{"compound": "Sc5Zn", "space_group": "C2/m", "method": "DFT-r2SCAN", "plasma frequency [eV]": 1.82, "RMS Fermi velocity [×10⁵ m/s]": 1.75, "ρ0 × λ [×10⁻¹⁶ Ω m²]": 28.6, "lowest plasma frequency ωp [eV]": 1.09, "highest plasma frequency ωp in any direction [eV]": 2.34, "resistivity × MFP along the best axis [×10⁻¹⁶ Ω m²]": 18.5}
{"compound": "Mn3Rh4Zr", "space_group": "Im-3m", "method": "DFT-r2SCAN", "V/N [Å³/atom]": 14.9}